Task: estimate the PET-OMAD-S+D3(BJ) (machine-learned potential) result for GeO₄Si [No. 65].
Answer: average κ_L at 300 K 55.06 W m⁻¹ K⁻¹ and mean κ_lat of the monoisotopic crystal at T = 300 K 58.02 W m⁻¹ K⁻¹

Task: estimate the PET-OMat-S (machine-learned potential) result for zinc-blende GeSi.
Answer: average κ_L at 300 K 114.5 W m⁻¹ K⁻¹ and mean κ_lat of the monoisotopic crystal at T = 300 K 162.2 W m⁻¹ K⁻¹